Calculations on the etch step (*O)SiF3 + CHF3(g) → *OCHF2 + SiF4(g) (CHF3 breaking the last Si-O back bond; once the site has reacted with 2 HF) on α-cristobalite SiO2(101) with 4.9 F per nm² (1.63 nm² cell) with r²SCAN+rVV10 (remark: so low a frequency is only rough) yield a lower bound on the magnitude of the TS imaginary frequency of 102 1/cm.
With r²SCAN+rVV10, we obtain for the etch step (*Si)2(*SiH)SiF + HF(g) + H2O(g) → (*Si)(*SiH)SiF2 + *SiH + H2O(g) (HF breaking the Si-Si back bond, with H2O as the proton's relay) on mono-H-terminated Si(100)-(2×1) (one H bonded to each dimer atom) (surface unit cell of 1.18 nm²) (remark: the saddle covers only a later part of the step) a minimum possible magnitude of the TS imaginary frequency of 146 1/cm.